DFT results

bare Co(0001), reaction CoCp2 → C10H9Co* + H* (by C-H scission; CoCp2 = bis(cyclopentadienyl)cobalt) at a full inhibitor layer of acetic acid (bound by AcOH → C2H3O2* + ½ H2; 6.8 per nm²), less one molecule per cell,, 1.47 nm² cell
functional: rev-vdW-DF2//r2SCAN+rVV10
remark: not checked against measurements; its electronic state is in doubt; the inhibitors move aside, over an unknown barrier
transition-state energy relative to the adsorbed state: 1.11 eV

amorphous WO3 with 4.1 OH per nm² (a model of tungsten's native oxide), carrying the product of O-H* + Ru(tmm)(CO)3 → O-Ru(CO)3(tmm·H)*, reaction Ru(CO)3(tmm·H)* + H2 → RuH(CO)3* + tmm·H2, 1.46 nm² cell
functional: rev-vdW-DF2//r2SCAN+rVV10
remark: not checked against measurements; a higher saddle may lie on the way; an approximate top, which may be no true saddle; one patch of a glass that a learned potential made
transition-state energy relative to the adsorbed state: 1.27 eV
transition-state level, with the zero of energy at the separated reactants: 1.20 eV

Si(100)-(2×1), with one H on each dimer atom, carrying the product of Ru(dmbd)(CO)3 → Ru(dmbd)(CO)2* + CO, reaction Ru(dmbd)(CO)2* + H2 → Ru(dmbd)(CO)(H2)* + CO, 1.18 nm² cell
functional: optB88-vdW//r2SCAN+rVV10
remark: not checked against measurements; other bonds change too
transition-state energy relative to the adsorbed state: 1.80 eV
transition-state level, with the zero of energy at the separated reactants: 1.70 eV
energy of the adsorbed products relative to the separated reactants: 1.62 eV
ΔE_rxn (separated reactants → separated products): 1.92 eV
desorption energy of the gaseous by-product: 0.30 eV

amorphous MoO3 with 4.1 OH per nm² (a model of molybdenum's native oxide), carrying the product of O-H* + MoF6 → O-MoF5* + HF, reaction MoF5* + H2 → MoHF4* + HF, 1.46 nm² cell
functional: rev-vdW-DF2//r2SCAN+rVV10
remark: not checked against measurements; from a constrained structure, not a true saddle; one patch of a glass that a learned potential made; the precursor's own reaction is doubtful
transition-state energy relative to the adsorbed state: 1.57 eV
transition-state level, with the zero of energy at the separated reactants: 1.49 eV

hydroxylated wurtzite ZnO(0001), with 5.6 bridging OH per nm², reaction C3H9OSi* + H* → C3H10OSi at a full inhibitor layer of (dimethylamino)trimethylsilane (bound by SiMe3(NMe2) + H* → SiC3H9* + C2H7N; 2.8 per nm²), 1.44 nm² cell
functional: HSE06-D3(BJ)//r2SCAN+rVV10
remark: r2SCAN+rVV10 missed its lab check on layers' densities and losses; the polar slab has an unscreened field; the saddle may be that of another motion
energy barrier to reaction: 1.59 eV

bare TiN(100), reaction [C5H4N]* + Mo(CO)6 → [C5H4N]Mo(CO)5* + CO at a full inhibitor layer of pyridine (bound by pyridine → C5H4N* + ½ H2; 4.5 per nm²), 1.78 nm² cell
functional: r2SCAN+rVV10
remark: not checked against measurements; from a constrained structure, not a true saddle; its electronic state is in doubt
transition-state energy relative to the adsorbed state: 5.39 eV

clean Ru(0001), reaction C6H9* + H2 → BuCCH + H* at a full inhibitor layer of 1-hexyne (bound by BuCCH → C6H9* + ½ H2; 6.3 per nm²), 1.57 nm² cell
functional: optB88-vdW//r2SCAN+rVV10
remark: r2SCAN+rVV10 missed its lab check on layers' densities and losses; a higher saddle may lie on the way; a lower path may exist
transition-state energy relative to the adsorbed state: 1.41 eV
transition-state level, with the zero of energy at the separated reactants: 1.34 eV

amorphous Si2N2O with surface coverages of 1.7 nm⁻² for NH2, 3.4 nm⁻² for OH and 3.4 nm⁻² for NH, reaction O-H* + RuCp2 → O-Ru(C5H5)* + CpH (RuCp2 = bis(cyclopentadienyl)ruthenium), 1.18 nm² cell
functional: ωB97M-V//r2SCAN+rVV10
remark: r2SCAN+rVV10 missed its lab check on barriers; its edge-sharing tetrahedra may be unusually reactive; one patch of a glass that a learned potential made; the slab has a lower form
transition-state energy relative to the adsorbed state: 2.68 eV
transition-state level, with the zero of energy at the separated reactants: 1.81 eV

bare NiSi(010), in the setting Pnma, whose b is the shortest axis, reaction Mo(CO)6 → MoC5O5* + CO*, 1.13 nm² cell
functional: RPBE//r2SCAN+rVV10
remark: r2SCAN+rVV10 missed its lab check on barriers; the slab has a lower form
transition-state energy relative to the adsorbed state: 0.11 eV
transition-state level, with the zero of energy at the separated reactants: 0.89 eV

dimerized Ge(100)-(2×1) surface saturated with one H atom per dimer atom, reaction MoCl5 → MoCl4* + Cl*, 1.28 nm² cell
functional: r2SCAN+rVV10
remark: this method missed its lab check on barriers; a lower path may exist; an electron probably moves on adsorption
transition-state energy relative to the adsorbed state: 1.05 eV

Cu2O(100) with 5.6 bridging OH per nm² (a model of copper's native oxide), carrying the product of O-H* + MoO2(acac)2 → O-MoO2(acac)* + Hacac, reaction MoO2(acac)* + H2 → MoHO2* + Hacac, 1.43 nm² cell
functional: rev-vdW-DF2//r2SCAN+rVV10
remark: not checked against measurements; the precursor's own reaction is doubtful
transition-state energy relative to the adsorbed state: 1.17 eV
transition-state level, with the zero of energy at the separated reactants: 1.07 eV
energy of the adsorbed products relative to the separated reactants: 0.62 eV
ΔE_rxn (separated reactants → separated products): 1.33 eV
desorption energy of the gaseous by-product: 0.72 eV

amorphous SiO2 with 4.1 OH per nm², reaction C10H23OSi* + H* → C10H24OSi at a full inhibitor layer of (dimethylamino)dimethyl(octyl)silane (bound by SiMe2(nOct)(NMe2) + H* → SiC10H23* + C2H7N; 2.8 per nm²), 1.45 nm² cell
functional: HSE06-D3(BJ)//r2SCAN+rVV10
remark: r2SCAN+rVV10 missed its lab check on layers' densities and losses; a higher saddle may lie on the way; an unconfirmed saddle; one patch of a glass that a learned potential made; the slab has a lower form
energy barrier to reaction: 1.80 eV

AlN(0001), with NH2 on three in four of the top Al atoms and NH3 on the rest, carrying the product of Ru(chd)(CO)3 → Ru(chd)(CO)2* + CO, reaction Ru(chd)(CO)2* + H2 → RuH(CO)2(chd·H)*, 1.00 nm² cell
functional: optB88-vdW//r2SCAN+rVV10
remark: not checked against measurements; the polar slab has an unscreened field; the surface rearranged as it relaxed
transition-state energy relative to the adsorbed state: 0.51 eV
transition-state level, with the zero of energy at the separated reactants: 0.15 eV
energy of the adsorbed products relative to the separated reactants: -0.66 eV

hydroxylated monoclinic ZrO2(-111), with 4.5 bridging OH per nm², carrying the product of O-H* + Ru(EtCp)(dmpd) → O-Ru(EtCp)* + Hdmpd, reaction Ru(EtCp)* + H2 → RuH* + EtCpH, 1.33 nm² cell
functional: ωB97M-V//r2SCAN+rVV10
remark: not checked against measurements; a barrierless path may exist; from a constrained structure, not a true saddle; includes a rearrangement of the surface
transition-state energy relative to the adsorbed state: 0.30 eV

bare Mo(110), reaction C2H5* → C2H4 + H* at a full inhibitor layer of iodoethane (bound by EtI → C2H5* + I*; 2.6 per nm²), 1.54 nm² cell
functional: rev-vdW-DF2//r2SCAN+rVV10
remark: r2SCAN+rVV10 missed its lab check on layers' densities and losses
energy barrier to reaction: 0.29 eV
ΔEr (products adsorbed on the surface): 0.00 eV
ΔE_rxn (separated products): 1.07 eV
desorption energy of the gaseous by-product: 1.07 eV

4H-SiC(0001), with one H on each top Si atom, reaction Si-H* + Ru(tmm)(CO)3 → Si-Ru(CO)3(tmm·H)* (Ru(tmm)(CO)3 = tricarbonyl(trimethylenemethane)ruthenium), 0.98 nm² cell
functional: rev-vdW-DF2//r2SCAN+rVV10
remark: r2SCAN+rVV10 missed its lab check on barriers; on the hexagonally stacked one of this polytype's two terraces
transition-state energy relative to the adsorbed state: 2.08 eV
transition-state level, with the zero of energy at the separated reactants: 1.76 eV

a-Si3N4 (F: 4.3 nm⁻², NH: 4.3 nm⁻²), reaction Ru(dmbd)(CO)3 → Ru(dmbd)(CO)2* + CO (Ru(dmbd)(CO)3 = tricarbonyl(2,3-dimethylbutadiene)ruthenium), 1.16 nm² cell
functional: optB88-vdW//r2SCAN+rVV10
remark: r2SCAN+rVV10 missed its lab check on barriers; a higher saddle may lie on the way; an unconfirmed saddle; its edge-sharing tetrahedra may be unusually reactive; one patch of a glass that a learned potential made; the slab has a lower form
transition-state energy relative to the adsorbed state: 1.71 eV
transition-state level, with the zero of energy at the separated reactants: 0.75 eV

amorphous HfO2 with 6.7×10¹⁴ OH/cm², reaction C6H5FN* + H* → FC6H4NH2 at a full inhibitor layer of FC6H4NH2 (bound by FC6H4NH2 + OH* → C6H5NF* + H2O; 3.3 per nm²), 1.19 nm² cell
functional: HSE06-D3(BJ)//r2SCAN+rVV10
remark: r2SCAN+rVV10 missed its lab check on layers' densities and losses; one patch of a glass that a learned potential made
energy barrier to reaction: 1.18 eV
ΔEr (products adsorbed on the surface): 0.67 eV
ΔE_rxn (separated products): 1.80 eV
desorption energy of the gaseous by-product: 1.14 eV

W(110), with half a layer of O in threefold hollows (2×1), reaction Ru(tmm)(CO)3 → Ru(tmm)(CO)2* + CO* (Ru(tmm)(CO)3 = tricarbonyl(trimethylenemethane)ruthenium), 1.13 nm² cell
functional: r2SCAN+rVV10
remark: this method missed its lab check on barriers; a bond of the adsorbed molecule is much longer than in the gas; a lower path may exist; a lower, reacted state exists; the saddle may be that of another motion
transition-state energy relative to the adsorbed state: 0.25 eV

non-crystalline Al2O3 with 7.2 OH nm⁻², on which O-H* + MoO2Br2 → O-MoO2Br* + HBr has taken place, reaction MoO2Br* + H2 → MoHOBr(OH)*, 1.11 nm² cell
functional: optB88-vdW//r2SCAN+rVV10
remark: not checked against measurements; one patch of a glass that a learned potential made; the slab has a lower form
transition-state energy relative to the adsorbed state: 1.81 eV
transition-state level, with the zero of energy at the separated reactants: 1.68 eV
energy of the adsorbed products relative to the separated reactants: 0.47 eV

amorphous InGaZnO4 with 6.9 OH per nm², reaction O-H* + HfCp(NMe2)3 → O-Hf(NMe2)3* + CpH (HfCp(NMe2)3 = (cyclopentadienyl)tris(dimethylamido)hafnium), 1.16 nm² cell
functional: rev-vdW-DF2//r2SCAN+rVV10
remark: r2SCAN+rVV10 missed its lab check on barriers; a higher saddle may lie on the way; crowded by its periodic images; one patch of a glass that a learned potential made; the slab has a lower form
transition-state energy relative to the adsorbed state: 0.84 eV
transition-state level, with the zero of energy at the separated reactants: -1.30 eV

Ru(0001) surface covered by disordered RuO2 with 3.8 OH/nm² (Ru native-oxide model), reaction C4H12NOSi* + H* → C4H13NOSi at a full inhibitor layer of bis(dimethylamino)dimethylsilane (bound by SiMe2(NMe2)2 + H* → SiC4H12N* + C2H7N; 1.9 per nm²), 1.57 nm² cell
functional: rev-vdW-DF2//r2SCAN+rVV10
remark: r2SCAN+rVV10 missed its lab check on layers' densities and losses; its electronic state is in doubt; one patch of a glass that a learned potential made
energy barrier to reaction: 0.41 eV
ΔEr (products adsorbed on the surface): 0.31 eV
ΔE_rxn (separated products): 1.77 eV
desorption energy of the gaseous by-product: 1.46 eV

Cl-terminated Si0.5Ge0.5(100)-(2×1) (one Cl per dimer atom), reaction PH2(tBu) → PH(tBu)* + H* (PH2(tBu) = (tert-butyl)phosphine), 1.22 nm² cell
functional: rev-vdW-DF2//r2SCAN+rVV10
remark: r2SCAN+rVV10 missed its lab check on barriers; a lower, reacted state exists; one random arrangement of the alloy
transition-state energy relative to the adsorbed state: 1.05 eV

clean Cu(111), reaction Ir(MeCp)(chd) → C12H14Ir* + H* (by C-H scission; Ir(MeCp)(chd) = (1,3-cyclohexadiene)(methylcyclopentadienyl)iridium), 0.88 nm² cell
functional: optB88-vdW//r2SCAN+rVV10
remark: r2SCAN+rVV10 missed its lab check on barriers
transition-state energy relative to the adsorbed state: 1.20 eV
transition-state level, with the zero of energy at the separated reactants: 0.38 eV

amorphous TiO2 (4.1 OH per nm²) with Mo(NMe2)4 chemisorbed at a surface O-H site as O-Mo(NMe2)3* after loss of one dimethylamine molecule, reaction Mo(NMe2)3* + H2 → MoH(NMe2)2* + HNMe2, 1.46 nm² cell
functional: r2SCAN+rVV10
remark: not checked against measurements; a lower path may exist; one patch of a glass that a learned potential made; the precursor's own reaction is doubtful
transition-state energy relative to the adsorbed state: 0.73 eV
transition-state level, with the zero of energy at the separated reactants: 0.68 eV

bare c-TaN(100) (distorted), reaction Ru(C6H6)(chd) → C12H13Ru* + H* (by C-H scission, on the surface's metal atoms; Ru(C6H6)(chd) = (benzene)(1,3-cyclohexadiene)ruthenium), 1.54 nm² cell
functional: r2SCAN+rVV10
remark: this method missed its lab check on barriers; a higher saddle may lie on the way; a lower path may exist; a structure isn't fully relaxed; crowded by its periodic images; the adsorbed molecule has a nearly broken bond; the ideal slab's distortion is peculiar to this cell
transition-state energy relative to the adsorbed state: 1.85 eV

native cobalt oxide, modelled as wurtzite CoO(0001) with 5.7 bridging OH/nm², reaction Ru(cymene)(chd) → C16H21Ru* + H* (by C-H scission, and then H2O leaves to the gas, taking the surface's OH with it; Ru(cymene)(chd) = (1,3-cyclohexadiene)(p-cymene)ruthenium), 1.40 nm² cell
functional: optB88-vdW//r2SCAN+rVV10
remark: r2SCAN+rVV10 missed its lab check on barriers; a lower path may exist; this method nearly closes the oxide's gap
transition-state energy relative to the adsorbed state: 1.32 eV
transition-state level, with the zero of energy at the separated reactants: 0.01 eV